DFT results

## luzonite Ga3AlAs4 (space group No. 215), C in an interstitial position, atomically ordered alloy
DD-RSH-CAM results
distance between C and its nearest neighbor As in the +1 charge state: 1.79 Å
distance between C and its nearest neighbor As in the 0 charge state: 1.84 Å
distance between C and its nearest neighbor As in the -1 charge state: 1.90 Å
distance between C and its nearest neighbor Ga in the -2 charge state: 1.96 Å